Simulation summary

[r²SCAN+D4, averaged at 300 K] NeAs2 (P63/mmc): mean hole mass = 0.41 mₑ
[r²SCAN+rVV10, averaged at 300 K] 3R-zirconium(II) chloride: mean hole mass = 0.701 mₑ
[r²SCAN, averaged at 300 K] barium ferroniobate (P4/mmm): mean hole mass = 1.09 mₑ
[r²SCAN+D4, averaged at 300 K] half-Heusler ZrRhBi: mean hole mass = 0.53 mₑ
[r²SCAN, averaged at 300 K] YAgSe2 (P-42_1m): mean hole mass = 0.59 mₑ
[r²SCAN+rVV10, averaged at 300 K] SrCuScTe3 (Cmcm): mean hole mass = 0.38 mₑ
[r²SCAN+rVV10, averaged at 300 K] YSc2Se3I3 (Pmmn): mean hole mass = 0.61 mₑ
[r²SCAN, averaged at 300 K] RbTeO3 (Fm-3m): mean hole mass = 0.55 mₑ
[r²SCAN+rVV10, averaged at 300 K] BaSe2 (I4/mcm): mean hole mass = 0.55 mₑ
[r²SCAN+U, averaged at 300 K] MnPtI6 (R-3): mean hole mass = 1.43 mₑ
[r²SCAN+D4, averaged at 300 K] Ge5Te4Se (R3m): mean hole mass = 0.48 mₑ
[r²SCAN, averaged at 300 K] NbNS (Pmmn): mean hole mass = 0.25 mₑ
[a calculation of effective masses (r²SCAN on HSE06's structure, without spin-orbit coupling)] Cs2Bi2Al2O7 (P-3m1): mean hole mass = 3.50 mₑ, density-of-states mass of the electrons = 1.29 mₑ, electron mass in the lightest direction = 0.63 mₑ, electron mass in the heaviest direction = 1.63 mₑ, electrons' distance to the next band at their edge = 1.27 eV, density-of-states mass of the holes = 6.47 mₑ
[r²SCAN+rVV10, averaged at 300 K] CsHgScI6 (I-4): mean hole mass = 2.45 mₑ
[a calculation of effective masses (r²SCAN on HSE06's structure, without spin-orbit coupling)] BePdS2 (P4_2/mmc): mean hole mass = 0.92 mₑ, hole mass in the lightest direction = 0.73 mₑ, hole mass in the heaviest direction = 1.98 mₑ, density-of-states mass of the holes = 0.96 mₑ, holes' distance to the next band at their edge = 0.42 eV, holes' least distance to the next band, among the states near their edge = 0.15 eV
[r²SCAN+rVV10, averaged at 300 K] Ga3Al2SbAs4 (Cm): mean hole mass = 0.29 mₑ